Crystal	Space group	Method	Remark	Result
HgAlS2	P-1, No. 2	DD-RSH-CAM with spin-orbit coupling	-	calculated excess of the least direct gap over the band gap by DD-RSH-CAM 0.22 eV
GeSi2O6	P4_2/mnm, No. 136	r2SCAN	without LO-TO splitting	top optical phonon 937 cm-1
SrZnNF	P2/c, No. 13	r2SCAN	-	calculated least direct gap 1.97 eV
CsPb2Nb3O10	Pmc2_1, No. 26	the Wannier-Mott model (on r2SCAN's masses and permittivity)	by the Wannier-Mott model	calculated binding energy of the exciton that the optical gap counts 0.30 eV
H5O2F	P2_1, No. 4	r2SCAN+rVV10, at 0 K, by one route	-	spontaneous polarisation 39.4 μC/cm²
YbB2C2	P4/mbm, No. 127	r2SCAN	-	density 7.16 g/cm³; energy above competing phases 6 meV/atom; cohesive energy 6.43 eV/atom; states at Fermi level 0.72 per eV per atom
Mg4AlPS4	I-4, No. 82	r2SCAN	-	volume 22.5 Å³/atom
Sr3ZnSb2O9	P-3m1	r2SCAN	-	volume 12.8 Å³/atom
KLaHf2O6	R3, No. 146	r2SCAN	-	density 7.61 g/cm³; cohesive energy 6.97 eV/atom
scheelite-type PbThV2O8	I-4, No. 82	r2SCAN	-	hole mass in the heaviest direction 3.45 mₑ; holes' distance to the next band at their edge 1.08 eV; electrons' least distance to the next band, among the states near their edge 0.17 eV; holes' least distance to the next band, among the states near their edge 0.84 eV; complexity factor of the electrons 0.8
Li2ZnAl2O5	P2_1, No. 4	PBEsol	-	energy of formation -2.47 eV/atom
SrSbO3	P2_1/c, No. 14	HSE06	-	calculated band gap 2.01 eV